We ran DLPNO-CCSD(T)/CBS//B3LYP-D4 plus ωB97M-V/SMD solvation on HCl + SiF2(SiH3)2 → SiF2Cl(SiH3) + SiH4 (in water) (undissociated molecules at 1 mol/L in pure water, no explicit solvent) (remark: checked against only a few measurements) and found that its reaction Gibbs energy ΔrG at 25 °C is -111.7 kJ mol⁻¹.
We ran r2SCAN+rVV10//rev-vdW-DF2 on HCN adsorbed on Al/Ni-terminated NiAl(110) precovered with 7.5 Al(CH3) per nm² (0.94 nm² cell) (remark: the same calculation in rev-vdW-DF2 missed its lab check on clean surfaces; an adsorbed state may be short-lived) and found that its adsorption energy E_ads (negative = bound) is -0.64 eV and its weakening of adsorption relative to the clean surface (positive if weaker) is 0.88 eV.
We ran r2SCAN+rVV10 on a parallel bilayer of WS2 with its upper layer shifted 1/6 of the cell's long diagonal from AbA AbA stacking (under a vertical pressure of 2 GPa, sites lettered from the bottom, anions in capitals, AbA BcB is at 1/3) (remark: not checked against measurements) and found that its stacking energy (enthalpy) relative to AbA BcB is 76.60 meV per unit cell, its van der Waals gap (distance between facing atomic planes) is 3.246 Å and its potential step ΔV (upper minus lower vacuum) is -14.9 mV.
We ran ωB97M-V/SMD//B3LYP-D4 on the aqueous SiF3-OSiF3 + OH⁻ reaction (Si–O cleavage, SiO2 cluster model) (3 further explicit waters, etchant at 1 mol/L, associative path) (remark: this method missed its lab check) and found that its ΔG‡ component at 25 °C from the electronic energy in vacuum is 20.8 kJ mol⁻¹, its solvation contribution to the Gibbs free energy of activation (implicit solvent, 25 °C) is 29.9 kJ mol⁻¹, its zero-point vibrational energy (ZPVE) contribution to the Gibbs energy of activation at 25 °C is -3.2 kJ mol⁻¹, its ΔH_therm contribution to ΔG‡(25 °C) is -2.0 kJ mol⁻¹ and its entropy term (-TΔS) of the free energy barrier at 25 °C is 3.1 kJ mol⁻¹.
We ran DD-RSH-CAM on Cl on Te's site in trigonal Te (space group P3121) (remark: this method missed its lab check) and found that its most positive thermodynamically stable charge state is 1 e and its lowest stable defect charge state is -1 e.
We ran rev-vdW-DF2 on dissociation of adsorbed CH2OH into CHOH* and H* on Al-terminated Al3Ti(110) (remark: this method missed its lab check) and found that its reaction barrier measured from the adsorbed reactant is 1.01 eV.
We ran HSE06//r2SCAN+rVV10 on the reaction H(g) → H(surface) on diamond(100)(2×1) + 7.9 H/nm², adsorbed on the bare symmetric-dimer surface (1.01 nm² cell) (remark: r2SCAN+rVV10 missed its lab check on metals; r2SCAN+rVV10's magnetism here may be an artefact) and found that its integral reaction energy at this coverage, averaged from zero coverage is -4.38 eV.
When an ordered monolayer of the thiol C11H24S (R-SH → RS* + ½ H2, R = undecyl) on adsorbate-free Pt(111) surface (3.75 molecules per nm², 1 per cell) is calculated with optB88-vdW on rev-vdW-DF2 geometries (remark: not checked against measurements; noisy by about 0.05 eV), the bare-surface work function Φ0 is 5.98 eV.
When an O atom (bonded to 1 Si at 1.62 Å and 1 Ti at 1.84 Å with an angle of 133°; 2.0 Å into the amorphous SiO2 from the electrode's outer plane) in a stack of amorphous HfO2 and amorphous SiO2 between TiN(001) electrodes with 1.7 more O per nm² is calculated with r2SCAN ΔSCF (remark: atoms' shifts narrowly missed their lab check; one small model of the interface; the shift's zero is unsure by a few tenths of an eV; includes this model's interface dipole), the O 1s core-level shift with respect to the mean binding energy in a-HfO2 3–5.5 Å from the metal is -1.06 eV.
When the polar dissociation of an isolated NbF4Cl molecule to NbF4⁺ and Cl⁻ by electron impact is calculated with ωB97M-V//ωB97X-D3(BJ) (remark: not checked against measurements), the Eth (thermochemical, 0 K) is 8.19 eV.
We ran rev-vdW-DF2 on a pseudomorphic Zn film on Fe(100) (remark: the same calculation in r2SCAN+rVV10 missed its lab check on wetting) and found that its wetting energy per atom for monolayer 1 (relative to unstrained bulk metal, negative if wetting is favorable) is -0.82 eV, its energy per atom to add ML 2, referenced to strain-free bulk metal is 0.03 eV, its energy per atom to add ML 3, referenced to strain-free bulk metal is 0.06 eV, its formation energy of the first monolayer per unit area, from the bulk metal and the bare substrate is -1.66 J/m² and its monolayer binding energy per adatom, relative to atoms in vacuum, for the first ML (> 0 if bound) is 1.92 eV.
We ran r²SCAN on F trapped at a vacancy of Os in AlOs (space group No. 221) (remark: not checked against measurements) and found that its base-10 logarithm of the number of vacancies per host atom needed to bind half of the fluorine atoms at 100 °C is -44.6, its base-10 logarithm of the number of vacancies per host atom needed to bind half of the fluorine atoms at 400 °C is -25.2 and its base-10 logarithm of the number of vacancies per host atom needed to bind half of the fluorine atoms at 800 °C is -16.2.
We ran GGA-PBEsol on a rutile cell of 8 TiO2 formula units in which 1 Al and 1 Ta occupy Ti sites (lowest arrangement found, (110) film clamped to the lattice of RuO2, space group Cm, the ideal rutile cell's axes a ≤ b) (remark: not checked against measurements; for one orientation of the dopants; the cell is polar, so this may be a frozen ferroelectric's response; undoped rutile TiO2 comes out much too soft; includes local shifts around the defects) and found that its ionic polarization calculated from formal charges is 15.9 μC/cm².
We ran transition-state theory on optB88-vdW//r2SCAN+rVV10 on the reaction O-H* + Ru(C6H6)(chd) → O-Ru(C6H6)(chd·H)* (Ru(C6H6)(chd) = (benzene)(1,3-cyclohexadiene)ruthenium) on methylated amorphous SiO2 (a model of SiOCH), with 2.8 Si-CH3 and 1.4 OH per nm² (1.45 nm² cell, gas at 10 Pa) (remark: r2SCAN+rVV10 missed its lab check on sticking probabilities; a lower path may exist; one patch of a glass that a learned potential made; the slab may have a lower form) and found that its kB T² d ln k/dT for the reaction from the adsorbed state at 250 °C is 0.91 eV, its log10 of the first-order rate constant for reaction of the adsorbed species, in s⁻¹, at 250 °C is 2.9, its log10 of the reverse rate constant in s⁻¹ at 250 °C is 4.8 and its log10 of forward reaction events per site per second at 250 °C, disregarding the reverse reaction is -2.9.
We ran one-shot HSE06 on r2SCAN+rVV10 orbitals and geometries on a free-standing (001) film of 5 cation layers cut from antipolar orthorhombic (Pbca) Hf0.5Zr0.5O2 (indexed on a 10.0 × 5.2 × 5.1 Å cell, Hf and Zr in alternate planes, bare) (remark: not checked against measurements; the k-mesh can miss a band edge) and found that its electron affinity from the bulk CBM, averaged over both surfaces is 2.32 eV.
When a Ga atom (bonded to 5 O; 3.57 Å from the defect) at interstitial H (charge +1; as a hydroxyl; nearest metals In at 2.5 Å, Zn at 2.6 Å, In at 2.6 Å, Zn at 2.7 Å and Ga at 2.9 Å) in low-density amorphous structure of InGaZnO4 at 5.53 grams per cubic centimetre is calculated with HSE06 on r2SCAN geometries (remark: such values missed their lab check; a learned potential made the glass; includes a lasting rearrangement of the glass), the ⁷¹Ga quadrupole coupling constant (C_Q) is 8.8 MHz.